Simulation summary

According to r2SCAN+rVV10, Mg1 P2 Zn2 [P4₂/nmc] has a net magnetic moment μ of 0.00 Bohr magnetons per atom.
At the r2SCAN+D3 level, NaOH [Ama2] shows a net magnetic moment μ of 0.00 Bohr magnetons per atom.
At the DFT (PBE) level, RbLiBe2Cl6 [P1] shows a net magnetic moment μ of 0.00 Bohr magnetons per atom.
According to DFT (PBE), B3 Ca1 Ge1 [P2/m] has a net magnetic moment μ of 0.00 Bohr magnetons per atom.
According to DFT (r2SCAN), c-hafnium dioxide has a net magnetic moment μ of 0.00 Bohr magnetons per atom.
At the r2SCAN+rVV10 level, KSO₃F·H₂O [Cc] shows a net magnetic moment μ of 0.00 Bohr magnetons per atom.
According to DFT (PBE), La1 Rh2 Sn1 [Cmcm] has a net magnetic moment μ of 0.00 Bohr magnetons per atom.
At the r2SCAN+U level, F5 O1 V2 [C2] (remark: the magnetic order is undecided) shows a net magnetic moment μ of 0.38 Bohr magnetons per atom.